* mercury zinc sulfide HgZnS2 (No. 186), under 1.5 GPa: GLLB-SC hole conductivity effective mass (directional harmonic mean) 0.326 m0
* Pb6S3SeTe2 (No. 12): r2SCAN (remark: doubtful) hole conductivity effective mass (directional harmonic mean) 0.141 m0
* Zn5SSe2Te2 (No. 160), +2.4% [11-20] uniaxial strain, lateral dimensions fixed: PBE+D3(BJ) (remark: doubtful: the gap is so narrow that the bands may be inverted) hole conductivity effective mass (directional harmonic mean) 0.176 m0
* calcium zirconium titanium oxide Ca2ZrTiO6 (No. 25): PBEsol+U (remark: doubtful: it relaxed to a cell whose proportions differ from the given one's by over 8%) hole conductivity effective mass (directional harmonic mean) 1.587 m0
* cubic perovskite PbZrO3: PBE (remark: doubtful) hole conductivity effective mass (directional harmonic mean) 1.912 m0
* LaHfNO2 (No. 24): PBEsol hole conductivity effective mass (directional harmonic mean) 1.111 m0
* sodium manganese hydride NaMnH3 (No. 221): r2SCAN (remark: not the ground state; doubtful) hole conductivity effective mass (directional harmonic mean) 1.109 m0
* tantalum molybdenum rhenium sulfide TaMo2ReS8 (No. 25), ε_biax = +2% in the (010) plane, all other strains zero: PBE+D3(BJ) hole conductivity effective mass (directional harmonic mean) 0.663 m0, energy difference ΔE with respect to the unstrained lattice 11.37 meV per atom, ⟨σ_∥⟩ (tension positive) 5.225 GPa
* SI (Aea2), on the lattice of SBr: r2SCAN+rVV10 hole conductivity effective mass (directional harmonic mean) 0.553 m0
* In3GaTe2Se2, ultrathin sheet, uniaxial strain ε_yy = +1%, y in-plane and ⊥ shortest lattice vector: PBE+D3 hole conductivity effective mass (directional harmonic mean) 0.235 m0
* Cd3ZnS2Se2 (No. 160), biaxial ε_∥ = -3%, (11-20) plane: PBEsol hole conductivity effective mass (directional harmonic mean) 0.235 m0, energy difference ΔE with respect to the unstrained lattice 13.13 meV per atom, ⟨σ_∥⟩ (tension positive) -2.619 GPa
* Ca2NF (No. 164): GLLB-SC (remark: doubtful) hole conductivity effective mass (directional harmonic mean) 1.767 m0